Calculated properties

1. polar orthorhombic hafnium(IV) oxide [#29], substitutional iridium on the hafnium site (Ir_Hf): r2SCAN with HSE06 band edges (remark: such peaks were too low in GaN) emission peak if radiative (electron capture at charge 0) 2.56 eV
2. beta-trisilicon tetranitride, substitutional arsenic on the nitrogen site (As_N), on the 6h site with 3 Si neighbours at a mean 1.74 Å: r2SCAN with HSE06 band edges (remark: such peaks were too low in GaN) emission peak if radiative (electron capture at charge +2) 3.55 eV
3. ZrO2 [Pca21], Re on Zr's site: r2SCAN with HSE06 band edges (remark: such peaks were too low in GaN) emission peak if radiative (hole capture at charge 0) 1.94 eV
4. corundum (aluminum(III) oxide), substitutional silicon on the oxygen site (Si_O): r2SCAN with HSE06 band edges (remark: an unsure finite-size correction; such peaks were too low in GaN) emission peak if radiative (hole capture at charge +3) 3.02 eV
5. α-aluminium trifluoride, substitutional tantalum on the aluminum site (Ta_Al): r2SCAN with HSE06 band edges (remark: an unsure finite-size correction; such peaks were too low in GaN) emission peak if radiative (electron capture at charge +2) 4.20 eV
6. cristobalite-like germanium(IV) selenide [#122], substitutional phosphorus on the selenium site (P_Se): r2SCAN+rVV10 with HSE06 band edges (remark: such peaks were too low in GaN; this method missed its lab check on levels) emission peak if radiative (electron capture at charge 0) 0.96 eV
7. 4H-carborundum, substitutional chromium on the carbon site (Cr_C), on the 2a site with 4 Si neighbours at a mean 1.89 Å: r2SCAN with HSE06 band edges (remark: such peaks were too low in GaN; this method missed its lab check on levels) emission peak if radiative (hole capture at charge 0) 1.62 eV
8. HfZrO4 [Cmmm], Co on Zr's site: r2SCAN with HSE06 band edges (remark: such peaks were too low in GaN; this method missed its lab check on levels) emission peak if radiative (electron capture at charge -1) 2.25 eV
9. monoclinic ordered Sc0.125Al0.875N [#8], substitutional iron on the scandium site (Fe_Sc), an ordered alloy: r2SCAN with HSE06 band edges (remark: such peaks were too low in GaN; this method missed its lab check on levels) emission peak if radiative (hole capture at charge -1) 3.32 eV
10. Cu2O [Pn-3m], C on O's site: r2SCAN with HSE06 band edges (remark: such peaks were too low in GaN) emission peak if radiative (hole capture at charge -1) 1.19 eV
11. Pb2ZrTiO6 [R3m], interstitial P: r2SCAN with HSE06 band edges (remark: a lower state may be missing; such peaks were too low in GaN) emission peak if radiative (electron capture at charge +4) 0.80 eV
12. c-diindium trioxide, gold at an interstitial site (Au_i): r2SCAN with HSE06 band edges (remark: a lower state may be missing; such peaks were too low in GaN) emission peak if radiative (electron capture at charge +2) 0.74 eV
13. LiNbO3-type lithium metatantalate, substitutional molybdenum on the tantalum site (Mo_Ta): r2SCAN with HSE06 band edges (remark: a charge may not be stable; such peaks were too low in GaN) emission peak if radiative (hole capture at charge 0) 2.54 eV
14. C-type yttrium sesquioxide, substitutional calcium on the yttrium site (Ca_Y), on the 8a site with 6 O neighbours at a mean 2.28 Å: r2SCAN with HSE06 band edges + a polaron self-interaction correction (remark: such peaks were too low in GaN; this method missed its lab check on levels) emission peak if radiative (electron capture at charge 0) 3.60 eV
15. h-BN [P63/mmc], Fe on B's site: r2SCAN+rVV10 with HSE06 band edges (remark: such peaks were too low in GaN; this method missed its lab check on levels) emission peak if radiative (hole capture at charge -1) 3.34 eV
16. CuAu-I Ga0.5Al0.5As, substitutional chromium on the gallium site (Cr_Ga), an ordered alloy: r2SCAN with HSE06 band edges (remark: such peaks were too low in GaN; this method missed its lab check on levels) emission peak if radiative (hole capture at charge -1) 0.90 eV
17. cubic aluminium antimonide (AlSb) [#216], substitutional hafnium on the aluminum site (Hf_Al): r2SCAN+rVV10 with HSE06 band edges + a polaron self-interaction correction (remark: a charge may not be stable; such peaks were too low in GaN; this method missed its lab check on levels) emission peak if radiative (hole capture at charge 0) 1.04 eV
18. 3R-moly disulfide, substitutional magnesium on the molybdenum site (Mg_Mo): r2SCAN+rVV10 with HSE06 band edges (remark: a lower state may be missing; such peaks were too low in GaN) emission peak if radiative (hole capture at charge -2) 0.84 eV
19. monoclinic ordered In0.125Al0.875N [#8], substitutional tantalum on the indium site (Ta_In), an ordered alloy: r2SCAN with HSE06 band edges (remark: such peaks were too low in GaN) emission peak if radiative (hole capture at charge +1) 2.72 eV
20. GaAl7N8 [Cm], interstitial Ru, an ordered alloy: r2SCAN with HSE06 band edges (remark: a lower state may be missing; an unsure finite-size correction; a charge may not be stable; such peaks were too low in GaN) emission peak if radiative (hole capture at charge +1) 2.24 eV
21. anatase TiO2 [I41/amd], Pt on Ti's site: r2SCAN with HSE06 band edges (remark: a charge may not be stable; such peaks were too low in GaN) emission peak if radiative (electron capture at charge +1) 1.77 eV
22. wurtzite AlN [P63mc], Ca on Al's site: r2SCAN with HSE06 band edges + a polaron self-interaction correction (remark: such peaks were too low in GaN; this method missed its lab check on levels) emission peak if radiative (electron capture at charge 0) 3.43 eV
23. YAG (Y3Al5O12) [Ia-3d], interstitial B: r2SCAN with HSE06 band edges (remark: a lower state may be missing; such peaks were too low in GaN) emission peak if radiative (hole capture at charge +1) 1.56 eV
24. B3 aluminum monophosphide, substitutional molybdenum on the aluminum site (Mo_Al): r2SCAN with HSE06 band edges (remark: such peaks were too low in GaN) emission peak if radiative (hole capture at charge 0) 1.37 eV
25. 2H-molybdenum(IV) selenide [#194], substitutional arsenic on the molybdenum site (As_Mo): r2SCAN+rVV10 with HSE06 band edges (remark: such peaks were too low in GaN; this method missed its lab check on levels) emission peak if radiative (electron capture at charge 0) 0.76 eV
26. rutile tin(IV) oxide, ruthenium at an interstitial site (Ru_i): r2SCAN with HSE06 band edges (remark: a lower state may be missing; an unsure finite-size correction; such peaks were too low in GaN) emission peak if radiative (hole capture at charge +2) 0.91 eV
27. alpha-quartz silicon(IV) oxide, substitutional iron on the silicon site (Fe_Si): r2SCAN with HSE06 band edges (remark: such peaks were too low in GaN; this method missed its lab check on levels) emission peak if radiative (electron capture at charge 0) 3.66 eV
28. zinc-blende indium monophosphide, palladium at an interstitial site (Pd_i): r2SCAN+rVV10 with HSE06 band edges (remark: a lower state may be missing; such peaks were too low in GaN) emission peak if radiative (electron capture at charge +1) 1.02 eV
29. cubic zinc telluride (ZnTe) [#216], substitutional ruthenium on the zinc site (Ru_Zn): r2SCAN+rVV10 with HSE06 band edges (remark: such peaks were too low in GaN) emission peak if radiative (electron capture at charge 0) 1.01 eV
30. GeSi<sub>3</sub> [P-4m2], Gd dopant on a Ge site, alloy with an ordered atomic arrangement: r2SCAN with HSE06 band edges (remark: such peaks were too low in GaN; this method missed its lab check on levels) emission peak if radiative (electron capture at charge 0) 0.54 eV
31. rhombohedral yttrium oxide fluoride [#166], phosphorus at an interstitial site (P_i): r2SCAN with HSE06 band edges (remark: a lower state may be missing; such peaks were too low in GaN) emission peak if radiative (electron capture at charge +2) 2.30 eV
32. cubic diamond (carbon), molybdenum at an interstitial site (Mo_i): r2SCAN with HSE06 band edges (remark: a lower state may be missing; not converged with the cell's size; such peaks were too low in GaN) emission peak if radiative (electron capture at charge +1) 3.93 eV